Within r2SCAN on r2SCAN+rVV10 geometries, the reaction Si-H + HBr → Si-Br + H2 of one molecule with one Si-H bond in hydrogenated amorphous silicon carbonitride (SiCN:H) with 21% H (modelled as Si46N32C26H28) (at one 1.49 Å bond picked for a low transition state, with the attacked Si bonded to H at 1.49, N at 1.81, C at 1.94 and C at 2.13 Å, and the leaving H to 1 Si) (remark: barely checked against measurements; the glass is a bond-switching model; this glass's gap and easiest reactions may be those of defects; probably about 0.2 eV too low, to judge by coupled cluster on molecules; the highest of 2 saddles) is found to have a relative TS energy ΔETS (w.r.t. the gas-phase reactant and guest-free glass) of 0.45 eV and an ETS − E(lowest state of the molecule beside the bond) of 0.61 eV.
The band of the bend of CH bonded to two C and Hf (the 5th highest in wavenumber of 5 such; 3 modes per cell) at the reacting site after the step O-Hf(C5H5)(NMe2)(OH)* + H2O → O-Hf(C5H5)(OH)2* + HNMe2 (earlier: HfCp(NMe2)3 binds at O-H and loses NMe2 as HNMe2, then H2O replaces the grafted group's NMe2 with OH, releasing HNMe2) on α-cristobalite SiO2(101) with 4.9 single silanols per nm² (1.6 nm² cell) was studied in GGA-PBEsol (remark: not checked against measurements; the product may have lower forms), where its surface-normal component of the infrared intensity per cell equals 69 km/mol.
An O atom (bonded to 1 Ga and 2 Zn at 1.85 to 1.92 Å) in amorphous multicomponent oxide with In, Ga and Zn cations in a mole ratio of 1:1:4 (defect-free, quenched sample 5) was studied in LAK on r2SCAN geometries (remark: such values missed their lab check; a learned potential made the glass), where its C_Q(¹⁷O) equals 5.58 MHz.
the protolytic elimination of CH₃CHCH₂ from Ni(CH₂CHCH₂)₂ + PH₃ to form Ni(CH₂CHCH₂)(PH₂) in the gas phase was studied in ωB97X-D3(BJ), where its Ni–P internuclear separation for the new bond in the first-listed product equals 2.14 Å, its Ni–P Mayer bond order in the first product (new bond) equals 1.01, its net atomic charge of Ni in the first product by Hirshfeld partitioning equals 0.11 e, its H-C distance (new bond, second product) equals 1.10 Å and its second-product Mayer bond order for the newly created H–C bond equals 0.96.
Within r2SCAN ΔSCF on r2SCAN+rVV10 geometries, a surface Cu atom (bonded to 7 Cu, and to Al of the adsorbate; level with the adsorbate-free surface's top heavy atom; one of 2 alike) beside the adsorbed product of the step AlMe3 → AlMe2* + Me* on uncovered (110) face of copper (coverage 0.93 per nm²) (remark: its lab check passed, but had no case like this; the product may have lower forms) is found to have an EB(Cu 2p3/2) (EF = 0, calibrated to one experimental line) of 932.61 eV, a Cu 2p3/2 binding energy shift relative to the substrate peak of -0.19 eV, a Cu 2p3/2 core-level shift excluding final-state screening, relative to the same line of the substrate of -0.44 eV and a Cu 2p3/2 core-level shift from the substrate line (final-state part only) of 0.25 eV.
the reaction Ni(Cp)* → Ni(cyclo[CCHCHCHCH])* + H* on Al-terminated NiAl(100) was studied in r2SCAN+rVV10//rev-vdW-DF2 (remark: this method puts whole depositions too far uphill), where its energy change of the surface reaction, each species adsorbed on its own equals 0.16 eV.
Within PBEsol on HSE06 geometries, an osmium-for-hafnium substitution in monoclinic hafnium oxide (charge 0, spin 1, about C1 symmetry, nucleus: Os with 6 O at 1.94 to 2.17 Å, part of the defect and with the most spin) (remark: transition-metal guests' couplings missed their lab check; the orbital term is left out, and may be large; the isotropic part lacks core polarization) is found to have a ¹⁸⁹Os anisotropic hyperfine parameter b (A∥ = a + 2b) of -43.3 MHz.
a 0°-aligned MgBr₂-on-ZrSe₂ heterobilayer in the AbC AbC registry (sites lettered from the bottom, anions in capitals, strained to a common lattice) was studied in optB86b-vdW (remark: not checked against measurements), where its valence band edge referenced to the upper vacuum level equals -5.623 eV and its energy of the conduction band bottom with the top-side vacuum level set to zero equals -5.145 eV.
A Zn atom (bonded to 5 O; 3.78 Å from the defect) at an O vacancy holding two H (charge 0; as two H on metals; the missing O was bonded to 4 Zn; nearest metals Zn at 2.0 Å, Zn at 2.1 Å, Zn at 2.4 Å, Zn at 2.8 Å and Zn at 2.9 Å) in Ga-Zn-O in the amorphous phase (Ga:Zn at. ratio 1:5) was studied in r²SCAN (remark: such values missed their lab check; a learned potential made the glass; includes a lasting rearrangement of the glass), where its ⁶⁷Zn C_Q equals 25.8 MHz and its η (EFG) equals 0.56.
Within B3LYP-D4/C-PCM with no outer waters, [Sn(C₆H₄O₂)(OH)₃(H₂O)]⁻ in aqueous solution (octahedral, singlet, ligand bound by 2 phenolic O; ligand, in any protonation state: catecholate) is found to have a max. harmonic vib. freq. of 3818 cm^-1.
An oxygen interstitial in cubic yttrium oxide (Ia3̄) (net spin 0 μB at charge 0 and 1 μB at charge -1, in a metastable form at charge 0) was studied in DD-r2SCAN (remark: a lower electronic state was found; one charge is never the lowest (negative U); one vibration describes it poorly; such barriers missed their lab check, and real ones can be far lower), where its Eb,n (classical, CC diagram, q = 0 before capture) equals 0.06 eV.
Within HSE06 on r2SCAN geometries, a Zn atom (bonded to 5 O; to 4 O without the defect; 3.57 Å from the defect) at an O vacancy with one H 2.0 Å away (charge -1; as H on metal; the missing O was bonded to 3 In and 1 Zn; the metals nearest to the vacant site are Zn at 1.5 Å, In at 2.0 Å, In at 2.3 Å, In at 2.8 Å and In at 3.0 Å) in In-Zn-O in the amorphous phase (In:Zn at. ratio 1:1) (remark: such values missed their lab check; a learned potential made the glass; it may ionize in a larger cell; metals trap two of the electrons, and in HSE06 such forms are almost never as stable as charge +1) is found to have a ⁶⁷Zn C_Q of -7.9 MHz.